Formula & Case & Theory & Remark & Quadrupole coupling C_Q of ⁶⁷Zn [MHz] & Field-gradient asymmetry η \\
\hline
InGaZnO4 in a low-density amorphous state at 5.24 g/cm³ & Zn atom (bonded to 4 O; 2.90 Å from the defect) at an O vacancy holding one H (charge +1; as H on metal; the missing O was bonded to 2 In and 1 Zn; nearest metals In at 2.0 Å, In at 2.1 Å, Zn at 2.2 Å, Zn at 3.1 Å and Ga at 3.2 Å) & r2SCAN & such values missed their lab check; a learned potential made the glass & 26.1 & 0.43 \\